Simulation summary

We ran PBEsol ΔSCF on r2SCAN+rVV10 geometries on a surface Co atom (bonded to 9 Co, and to 2 C of the adsorbate; 0.2 Å above the adsorbate-free surface's top heavy atom) beside the adsorbed product of the step ZnEt2 → ZnEt* + Et* on bare Co(0001) surface (at a coverage of 1.19/nm²) (remark: its lab check passed, but had no case like this; the product may have lower forms; about the mean of a spin-split line) and found that its Co 2p3/2 core-level shift with respect to the substrate line is -0.12 eV. When a surface Co atom (bonded to 7 Si, and to Ni of the adsorbate; 0.5 Å below the adsorbate-free surface's top heavy atom) beside intact adsorbed NiCp2 on adsorbate-free (111) surface of CoSi2 with Si/Co/Si as its top three atomic layers (at a coverage of 0.91/nm²) is calculated with RPBE ΔSCF on r2SCAN+rVV10 geometries (remark: its lab check passed, but had no case like this; partly dissociated, with a bond stretched by over 18%), the Co 2p3/2 core-level shift with respect to the substrate line is -0.28 eV.